First-principles data

PBE predicts that the (0001) facet of D019 Mg$_{0.25}$Cd$_{0.75}$ (film thickness 12.6 Å) has an E$_{surf}$ of 0.34 J/m2.